DFT results

r2SCAN+rVV10 gives the reaction Hf-O + H2O → Hf-OH + H-O of one molecule with one Hf-O bond in HfSiO$_{4}$ glass (at one 2.24 Å bond picked as typical, with the attacked Hf bonded to 6 O, and the leaving O to 1 Si and 2 Hf at angles of 104° and 127° to the bond, before the molecule comes) (remark: a learned potential made the glass) a Bader effective charge of the Hf being attacked of 2.66 e and a Bader charge of the leaving oxygen of -1.51 e.
r2SCAN+rVV10 gives the reaction Hf-O + NH3 → Hf-NH2 + H-O of one molecule with one Hf-O bond in HfO$_{2}$ glass (post-reaction configuration for one typical 2.25 Å bond, original first shell of the attacked Hf: 6 O, of the leaving O: 3 Hf at 106° and 140° to the bond) (remark: a learned potential made the glass; other bonds change too; the attacked bond doesn't fully break) a Bader effective charge of the Hf being attacked of 2.61 e, a Bader charge of the leaving oxygen of -1.32 e, an AIM charge on the nitrogen atom from the reactant molecule of -1.47 e and a partial charge (Bader) on the transferred H of 0.64 e.
r2SCAN+rVV10 gives the reaction Hf-N + H2O → Hf-OH + H-N of one molecule with one Hf-N bond in Hf$_{2}$Si$_{2}$O$_{5}$N$_{2}$ glass (at one 2.08 Å bond picked for a low transition state and for a low product, with the attacked Hf bonded to 3 N and 2 O, and the leaving N to 1 Si and 2 Hf at angles of 97° and 117° to the bond, before the molecule comes) (remark: a learned potential made the glass) a Bader effective charge of the Hf being attacked of 2.46 e and a Bader charge of the leaving nitrogen of -1.97 e.